DFT results

1. HgZnS2 in P3m1, -0.8% uniaxial strain along [0001]: Stillinger-Weber (force field) lowest q = 0 optical phonon frequency ν_opt (minus sign if imaginary) 78.01 cm-1
2. Ba3ZrHf2O9 in P4/mmm, -0.5% equibiaxial strain in (001): PBEsol strain-induced change in total energy 1.016 meV per atom, mean biaxial stress (tension positive) -1.985 GPa